Simulation summary

[SCAN+rVV10] tungsten diphosphide (WP₂) in #12, (100)-oriented surface, film thickness 11.1 Å: vacuum work function = 4.83 eV
[hybrid DFT (HSE06)] Sn₄CdTe₅(100) in #79, film thickness 9.8 Å: calculated lowest direct band-gap energy E_dir = 0.965 eV